{"compound": "hydroxylated α-Al2O3(0001), with 15.3 bridging OH per nm²", "system": "band of the skeletal bend at C bonded to three C (2 modes per cell) at the reacting site after the step O-H* + Hf(MeCp)2Me(OMe) → O-Hf(MeCp)2(OMe)* + CH4, 1.4 nm² cell", "method": "r2SCAN+rVV10", "remark": "the product may have lower forms", "relative weight of the specified vibration in the band [%]": 26}
{"compound": "α-cristobalite SiO2(101) with 4.9 single silanols per nm²", "system": "band of the bend of OH bonded to Hf and Si (mixed with the bend of OH bonded to Si; one mode per cell) at the reacting site after the step Hf-O-H* + AlMe3 → Hf-O-AlMe2* + CH4 (earlier: HfCl4 binds at O-H and loses Cl as HCl, then H2O replaces the grafted group's Cl with OH, releasing HCl (three times)), 1.6 nm² cell", "method": "r2SCAN+rVV10", "remark": "the product may have lower forms", "relative weight of the specified vibration in the band [%]": 64}
{"compound": "amorphous InGaZnO4 surface with 6.9 OH groups per nm²", "system": "band of the torsion of OH bonded to Ga (mixed with the rock of CH3 bonded to Sn; one mode per cell) at the reacting site after the step O-SnMe3* + H2O → O-SnMe2(OH)* + CH4 (earlier: SnMe4 binds at O-H and loses Me as CH4), supercell cross-section 1.2 nm²", "method": "r2SCAN+rVV10", "remark": "one small patch, and a learned potential made the glass; the product may have lower forms", "relative weight of the specified vibration in the band [%]": 61}
{"compound": "bare (0001)-oriented Ru", "system": "band of the skeletal bend at C bonded to O and Ru (mixed with the skeletal bend at Ru bonded to C and 9 Ru; 2 modes per cell) at the reacting site after the step W(CO)6 → W(CO)5* + CO*, supercell cross-section 1.0 nm²", "method": "r2SCAN+rVV10", "remark": "the product may have lower forms", "relative weight of the specified vibration in the band [%]": 71}
{"compound": "hydroxylated (-111) surface of monoclinic ZrO2 with 4.5 bridging OH groups per nm²", "system": "band of the bend of OH bonded to Hf and Zr (mixed with the bend of OH bonded to Hf and two Zr; the highest in wavenumber of 3 such; one mode per cell) at the reacting site after the step O-HfCl3* + H2O → O-HfCl2(OH)* + HCl (earlier: HfCl4 binds at O-H and loses Cl as HCl), supercell cross-section 1.3 nm²", "method": "r2SCAN+rVV10", "remark": "the product may have lower forms", "relative weight of the specified vibration in the band [%]": 55}
{"compound": "AlN(10-10) surface with each top-layer Al capped by one NH2 and each top-layer N by one H", "system": "band of the rock of NH2 bonded to Al (mixed with the wag of NH2 bonded to Al and Hf; the higher in wavenumber of 2 such; 2 modes per cell) at the reacting site before the step N-H* + N-Hf(NH2)3* → (N)2Hf(NH2)2* + NH3 (earlier: HfCl4 binds at N-H and loses Cl as HCl, then NH3 replaces the grafted group's Cl with NH2, releasing HCl (three times)), supercell cross-section 0.9 nm²", "method": "r2SCAN+rVV10", "relative weight of the specified vibration in the band [%]": 41}
{"compound": "bare (111)-oriented Ir", "system": "band of the rock of CH3 bonded to N (the 2nd highest in wavenumber of 4 such; one mode per cell) at the reacting site after the step Hf(NMe2)4 → Hf(NMe2)3* + NMe2*, supercell cross-section 1.0 nm²", "method": "r2SCAN+rVV10", "remark": "the product may have lower forms", "relative weight of the specified vibration in the band [%]": 76}
{"compound": "pristine Si(001)(2×1)", "system": "band of the bend of SiH bonded to C and two Si (mixed with the C-Si stretch of SiH2 bonded to C and Si; skeletal bend at C bonded to four Si; the 2nd highest in wavenumber of 3 such; one mode per cell) at the reacting site after the step Si2H6(g) → Si2H5* + H* (at the two atoms of one dimer (bare Si and bare C)), supercell cross-section 2.4 nm²", "method": "r2SCAN+rVV10", "remark": "the product may have lower forms", "relative weight of the specified vibration in the band [%]": 36}
{"compound": "bare (110)-oriented Mo", "system": "band of the bend of CH bonded to two C and three Mo (mixed with the bend of CH bonded to two C, Mo and Pt; the 3rd highest in wavenumber of 4 such; 2 modes per cell) at the reacting site after the step Pt(MeCp)Me3 → Pt(MeCp)Me2* + Me*, supercell cross-section 1.1 nm²", "method": "r2SCAN+rVV10", "remark": "other bonds also changed, which the equation doesn't show; the product may have lower forms", "relative weight of the specified vibration in the band [%]": 36}
{"compound": "pristine Ge(001)(2×1)", "system": "band of the bend of GeH bonded to B and two Ge (mixed with the Ge-B stretch of BH2 bonded to two Ge; skeletal bend at GeH bonded to B and two Ge; the lower in wavenumber of 2 such; one mode per cell) at the reacting site after the step BH3(g) → BH2* + H* (at the two atoms of one dimer (bare Ge and bare Ge)), supercell cross-section 2.6 nm²", "method": "r2SCAN+rVV10", "remark": "other bonds also changed, which the equation doesn't show; the product may have lower forms", "relative weight of the specified vibration in the band [%]": 43}
{"compound": "clean GaN(10-10) slab", "system": "band of the antisymmetric deformation of CH3 bonded to N (mixed with the umbrella of CH3 bonded to N; the lower in wavenumber of 2 such; 2 modes per cell) at the reacting site after the step SiMe3(NMe2) → SiMe3* + NMe2*, supercell cross-section 1.0 nm²", "method": "r2SCAN+rVV10", "remark": "the product may have lower forms", "relative weight of the specified vibration in the band [%]": 62}